Crystal; Case; Method; Remark; Preferred charge state with E_F at the top of the valence band of monoclinic HfO2 [e]; q_stable (E_F at CBM of m-HfO2) [e]
interstitial H near the interface of monoclinic HfO2(001) on amorphous SiO2; 0.2 Å into the amorphous SiO2 from interface 2, bonded to 1 O at charge +2, bonded to 1 Hf + 1 Si at charge -1; HISS; "one site in one model; shallow levels aren't counted"; 2; -1